Simulation summary

PBEsol gives a TiAlO3(11-20) slab (R3c) (5.0 Å thick) a surface energy of 1.4 J/m².
PBEsol predicts that the (0001) surface of C40 TaSi2 (P6222) (6.6 Å film) (remark: doubtful: it includes the strain energy of another functional's geometry) has a surface energy of 2.6 J/m².
PBE gives the (010) surface of Ba2LaNbO6 (C2/m) (6.1 Å film) a surface energy of 0.8 J/m².
PBE gives a Mn2IrAu(110) slab (P4/mmm) (4.0 Å thick) (remark: not the ground state; doubtful: it includes the strain energy of another functional's geometry) a surface energy of 1.9 J/m².
PBE+D4 gives a (110)-oriented surface of halite (sodium chloride) (4.0 Å thick) (remark: doubtful: it includes the strain energy of another functional's geometry) a surface energy of 0.4 J/m². Experimentally, NaCl (Fm-3m) has a surface energy of 0.3 J/m² (single crystal).
revPBE gives an In3P2As(100) slab (Imm2) (4.2 Å thick) (remark: doubtful: it includes the strain energy of another functional's geometry) a surface energy of 0.3 J/m².
PBE+D3 gives the (001) surface of rock-salt SiC (Fm-3m) (4.1 Å film) (remark: doubtful: it includes the strain energy of another functional's geometry) a surface energy of 1.8 J/m². Experimentally, SiC (hexagonal, P63mc) has a mean surface energy of 3 J/m².
r²SCAN gives a (110)-oriented surface of stishovite (silica) (8.9 Å thick) a surface energy of 1.5 J/m². Experimentally, SiO2 (phase not stated) has a mean surface energy of 0.3 J/m².
PBEsol predicts that the (100) surface of LiAg3Cl4 (C2/m) (12.8 Å film) (remark: doubtful: it includes the strain energy of another functional's geometry) has a surface energy of 0.2 J/m².
PBEsol gives an YNbN2S(11-20) slab (P-6m2) (7.3 Å thick) a surface energy of 0.9 J/m².
MACE-MPA-0 (machine-learned potential) gives the (0001) surface of Mg3Sn (P63/mmc) (7.7 Å film) a surface energy of 0.5 J/m².
PBE+D3 gives a β-silicon nitride(0001) slab (P6_3/m) (7.3 Å thick) (remark: doubtful: it includes the strain energy of another functional's geometry) a surface energy of 3.0 J/m². Experiment gives Si3N4 (phase not stated) a mean surface energy of 1.8 J/m² (clean powder).
PET-OMat-S (machine-learned potential) gives a RuNiSi4(100) slab (C2/m) (18.8 Å thick) a surface energy of 1.2 J/m².
PET-OMat-S (machine-learned potential) gives a Ga3N2As(100) slab (I-4m2) (5.3 Å thick) a surface energy of 0.9 J/m².
PBE predicts that the (11-20) surface of Cs2NaBr3 (P-3m1) (9.5 Å film) (remark: doubtful: it includes the strain energy of another functional's geometry) has a surface energy of 0.1 J/m².
rSCAN gives the (010) surface of In3P2Sb (Imm2) (19.3 Å film) (remark: doubtful: it includes the strain energy of another functional's geometry) a surface energy of 0.7 J/m².
r²SCAN predicts that an Al3NPSb(010) slab (Cm) (7.3 Å thick) has a surface energy of 0.6 J/m².
PBE predicts that a Cd2PI(11-20) slab (P3m1) (8.7 Å thick) (remark: doubtful: it includes the strain energy of another functional's geometry) has a surface energy of 0.2 J/m².
PET-OMat-S (machine-learned potential) predicts that a HgSiN2(11-20) slab (P3m1) (7.8 Å thick) (remark: doubtful: the cells may differ in a second way, such as a distortion that only some of them made, so their differences needn't come from the stated change) has a surface energy of -0.7 J/m².
SevenNet-0 (machine-learned potential) gives the (10-10) surface of Sc2GaN3 (P-3m1) (8.1 Å film) a surface energy of 2.3 J/m².
PBE gives a NaTmO2(001) slab (I4_1/amd) (10.3 Å thick) a surface energy of 0.6 J/m².
PET-MAD-S 1.6 (machine-learned potential) gives an IrCuAl2(110) slab (P4/mmm) (12.6 Å thick) a surface energy of 1.7 J/m².
WC predicts that a hafnium nitride(10-10) slab (P6_3/mmc) (10.9 Å thick) (remark: doubtful: it includes the strain energy of another functional's geometry) has a surface energy of 2.4 J/m².
PBEsol predicts that a hcp cobalt(0001) slab (10.1 Å thick) (remark: doubtful: it includes the strain energy of another functional's geometry) has a surface energy of 2.5 J/m². In the lab, Co (β (HCP), P63/mmc) shows a mean surface energy of 2.1 J/m².
PBEsol gives the (110) surface of NiSn (Pnma) (9.6 Å film) a surface energy of 1.5 J/m².
LDA gives the (0001) surface of β-MoSi2 (P6222) (11.0 Å film) (remark: doubtful: it includes the strain energy of another functional's geometry) a surface energy of 2.4 J/m².
PBEsol predicts that a fcc gold(111) slab (9.4 Å thick) has a surface energy of 1.0 J/m². Measurements on Au (Fm-3m) find a mean surface energy of 1.4 J/m² (solid-vapor).
r2SCAN+D3(BJ)-ATM predicts that the (10-10) surface of wurtzite InN (P63mc) (6.1 Å film) has a surface energy of 1.5 J/m².
r²SCAN predicts that the (001) surface of Li4PH (I41/a) (12.1 Å film) has a surface energy of 0.7 J/m².
PET-OMat-S (machine-learned potential) predicts that a HfNiGe2(100) slab (Pmn2_1) (7.8 Å thick) has a surface energy of 1.2 J/m².
r²SCAN predicts that a Fe3CoB2(110) slab (Fmm2) (7.2 Å thick) (remark: doubtful: it includes the strain energy of another functional's geometry) has a surface energy of 2.6 J/m².
r2SCAN+rVV10 gives a HfTa2C3(001) slab (Immm) (4.8 Å thick) (remark: doubtful: it includes the strain energy of another functional's geometry) a surface energy of 4.4 J/m².